First-principles data

Formula  Symmetry  System  Theory  Remark  Result
tetragonal TaP  I41md, no. 109  suspended (001)-oriented film, 1.14 nm in thickness,, 8 atomic layers, unlike faces with the top one Ta-terminated, with 9 Cl atoms/nm² adsorbed in an ordered layer on the top face  RPBE on rescaled r2SCAN geometries  this method missed its lab check on elements' work functions  work function (mean of the top and bottom faces) 5.11 eV
Ni2Al3  P-3m1  free-standing 1.19 nm diameter [0001] nanowire, 40 atoms per repeat, as Al24Ni16  PBEsol on rescaled r2SCAN geometries  this method missed its lab check on elements' work functions  work function 4.56 eV
orthorhombic TiSi2  Cmcm, no. 63  suspended (110)-oriented film, 1.14 nm in thickness,, 20 atomic layers, both faces Si-terminated and cut 0.40 Å above the next Si layer  PBEsol on rescaled r2SCAN geometries  this method missed its lab check on elements' work functions  work function 4.96 eV
HfN (100) surface, bare before adsorption, with 14.7 × 10¹⁴ F atoms/cm² adsorbed  -  0.81 nm² cell  RPBE//r2SCAN+rVV10  a rebuilt layer, which a real surface needn't reach; r2SCAN+rVV10's magnetism here may be an artefact  work function 5.53 eV; change in work function from the unmodified surface 3.31 eV
adsorbed SiH on the (100) surface of rhodium  -  1.16 nm² cell  rev-vdW-DF2  -  work function (10.3 per nm²) 4.68 eV; mean Bader charge per adsorbate (10.3 per nm²) 0.82 e; work function (12.0 per nm²) 4.45 eV; mean Bader charge per adsorbate (12.0 per nm²) 0.85 e; work function (13.8 per nm²) 4.18 eV; mean Bader charge per adsorbate (13.8 per nm²) 0.86 e
hexagonal WC  P-6m2, no. 187  free-standing wire, 1.49 nm across and running along [10-10],, 84 atoms per repeat, as W42C42  PBEsol on rescaled r2SCAN geometries  this method missed its lab check on elements' work functions  work function 4.40 eV
cubic CoSi  P213, no. 198  suspended (100)-oriented film, 1.75 nm in thickness,, 32 atomic layers, both faces Co/Si-terminated and cut 0.87 Å above the next Co/Si layer, with 5.2 O atoms/nm² adsorbed in an ordered layer on the top face  PBEsol on rescaled r2SCAN geometries  this method missed its lab check on elements' work functions  work function (mean of the top and bottom faces) 4.95 eV
tetragonal TiAl  P4/mmm, no. 123  free-standing wire, 1.28 nm across and running along [100],, indices of the four-atom cell, 32 atoms per repeat, as Al16Ti16  RPBE on rescaled r2SCAN geometries  this method missed its lab check on elements' work functions  work function 3.67 eV